Computed values

formula; case; method; remark; result
As_2O≡Ga• defect near the interface of Al2O3 on cation-ended In0.5Ga0.5As(001); 0.5 Å into the In0.5Ga0.5As from interface 2, the lower cation-terminated (001) face of In0.5Ga0.5As against Al2O3, total charge 0, reaction: Ga-H → bare Ga + H on a nearby anion; HSE06 + transition-state theory with a kT/h prefactor; "one path at one site in one model; the products have a lower arrangement; not checked against measurements"; "log10 of the ZPE-corrected reverse rate constant in s⁻¹ at 125 °C 10.6; log10 of the ZPE-corrected reverse rate constant in s⁻¹ at 400 °C 11.7"
a-HfO2 surface, F surface density 6.7 nm⁻²; ligand transfer F* + SiHCl(CH3)2 → H* + SiFCl(CH3)2, which hands H to a top Hf atom (originally bonded to 5 F and 1 O), 1.19 nm² supercell; RPBE//r²SCAN+rVV10; "r2SCAN+rVV10 missed its lab check on barriers; a higher saddle may lie on the way; one patch of a glass that a learned potential made; the barrier may be largely the molecule's release from another site; the surface is metastable, as it has a lower form"; reverse barrier from the adsorbed products -0.04 eV
polar orthorhombic (Pca21) ZrO2 with Ce on 12.5% of the cation sites; (001) film at +2% biaxial strain, one quasi-random Zr28Ce4O64 cell, uniform polarization reversal with the polar and spacer layers swapping roles; LDA; not checked against measurements; "ferroelectric switching barrier 22.5 meV per formula unit; energy of the switched state relative to the initial state, with the dopant sites unchanged 3.9 meV per formula unit; spontaneous polarization P_s (half the switched charge along c) 44.4 μC/cm2"
V_O + 2 H near the a-HfO2/a-SiO2 interface; in the amorphous HfO2, 2.7 Å away from interface 1; HSE06; "one site in one model; includes a wider rearrangement of the stack; a lower structure may be missing; not checked against measurements"; "passivation energy gain relative to 2 free H atoms (positive = bound), for charge +2 both with and without the added atoms 4.80 eV; E_b relative to 2 free H atoms (positive if bound), E_F at midgap of a-HfO2 4.80 eV"
Ni(CH3N(CH3)CH2C(CH3)O)(dmap) adsorbed on Al-terminated Ni2Al3(10-11); dmap: 1-dimethylamino-2-propoxide; rev-vdW-DF2; a bond is so stretched that an adsorbate may be little more than its pieces; "net atoms-in-molecules (AIM) charge of the adsorbate -3.95 e; Δφ on adsorption at 1.93 nm² per adsorbate -0.95 eV; largest harmonic frequency of the adsorbed species 3071 cm⁻¹"
Ta-O bond breaking by NH3(aq) in Ta2O5 modeled as a TaO(OH)2-OTaO(OH)2 cluster; 3 additional explicit water molecules, 1 M etchant, pathway in which the metal first binds the incoming group; ωB97M-V/C-PCM//B3LYP-D4; "this method missed its lab check; the metal has fewer neighbors than in many solids, so may react far more easily than its film; the metal may hold too few waters; ωB97M-V's barriers on metals are below measured ones; forms with a further bridge, which can be much lower, were left out"; Δ‡G at 25 °C (greatest increase from the reactants or any preceding local minimum, counting those off the path) 86.2 kJ/mol
elementary step acac* → CH3C(O)CHC(CH2)O* + H* on the (100) surface of rhodium; acac: acetylacetonate; r²SCAN+rVV10//rev-vdW-DF2; not checked against measurements; ΔE of reaction with adsorbates at infinite separation -0.61 eV
Ge(110), with one F on each top Ge atom; "etch step (*Ge)GeF3 + HF(g) → *GeH + GeF4(g) (HF breaking the last Ge-Ge back bond; once the site has reacted with 2 F2), 1.36 nm² cell"; HSE06-D3(BJ)//r²SCAN+rVV10 with a ωB97M-V cluster correction; r2SCAN+rVV10 missed its lab check on barriers; "forward barrier from the adsorbed state 2.33 eV; ΔE‡ measured from the separated reactants 2.10 eV"